InSbSTe<sub>2</sub> (Pm), 2D slab, 1 layer | PET-MAD-S 1.6+D3(BJ) (machine-learned potential) | cleavage energy: 0.4 J/m^2
In<sub>4</sub>Ga<sub>2</sub>AsSb<sub>5</sub> (P3m1), substitutional lead on the indium site (site 2 of 4), 1 in 12 | DFT-PBEsol | calculated highest occupied to lowest unoccupied eigenvalue gap: 0.000 eV
ordered Mg<sub>0.25</sub>Hg<sub>0.25</sub>Zn<sub>0.5</sub>Se (Cm) | DFT-r2SCAN | conduction-band effective mass: 0.12 m_0
CuP<sub>2</sub> (copper diphosphide) (P2<sub>1</sub>/c), (0 0 1) slab, 3.4 Å film | DFT-r2SCAN | average nearest-neighbor distance: 2.157 angstrom | separation of the film's two opposite outermost atomic planes: 2.419 angstrom | smallest interatomic separation: 2.097 angstrom
Hf<sub>3</sub>GeO<sub>8</sub> (P2) | DFT-PBEsol | energy at which optical absorption first reaches 10 per micrometre: 4.657 eV | 589 nm reflectivity: 15.08 % | real refractive index (589 nm): 2.269 | extinction coefficient at 589 nm: 0.000 | real refractive index (193 nm): 2.817 | extinction coefficient at 193 nm: 1.319
ScGe<sub>3</sub> (Cmcm) | DFT (LDA) | density of electronic states g(E) within roughly 0.4 eV on either side of the Fermi level: 0.354 states/eV per atom
CaCoF4 (I41/a), (101) surface, 9.4 Å film | N12 | electron affinity χ: 3.8 eV
TlAu3O6 (C2/m), sheet, 2 layers | HISS | calculated smallest direct gap: 3.987 eV
Mg<sub>2</sub>NiBr<sub>6</sub> (C2/m) | PBEsol+DMFT | max. long-lived d moment (PM state): 1.881 μB | max. d-shell μ<sub>inst</sub>: 1.913 μB
ScZrZn2 (Cmcm) | r2SCAN+D3(BJ)-ATM | cell volume per atom: 18 Å³ per atom
MnNi6Zn (P-6m2), neutral H interstitial, 24-atom cell | DFT-r2SCAN | largest host-atom relaxation distance: 0.034 angstrom
Au<sub>5</sub>Cu<sub>4</sub>Ge (1 1 0) surface (P4/mmm), 4.4 Å film | DFT-r2SCAN | calculated band gap: 0.0 eV